{"compound": "amorphous InGaZnO4 of low density (5.53 g/cm³)", "system": "H atom (neighbours Zn at 1.78 Å (which has 4 O), In at 2.15 Å (6 O); nearest O at 2.10 and 2.46 Å) at interstitial H (charge 0; as H on metal; nearest metals Zn at 1.8 Å, In at 2.2 Å, In at 3.0 Å, Zn at 3.1 Å and Zn at 3.3 Å)", "method": "LAK on r2SCAN geometries", "remark": "a learned potential made the glass; the structure isn't a minimum in HSE06; this form is never the stable one in HSE06", "Fermi contact term of the ¹H hyperfine interaction [MHz]": 833, "¹H HFCC (smallest-magnitude principal component) [MHz]": 828, "principal value of A(¹H) with the second-largest magnitude [MHz]": 833, "¹H A-tensor principal value (largest by absolute value) [MHz]": 838}